First-principles data

Co4MnS8 (C2/m) by DFT (r2SCAN) → maximum phonon wavenumber 372 1/cm, arithmetic mean of the phonon frequencies 251 1/cm, Debye temperature from the mean phonon frequency 482 K, widest phononic band gap 0 1/cm, zero-point energy 46.8 meV/atom, constant-volume specific heat (Cv, 298 K) 0.519 kJ/(kg K)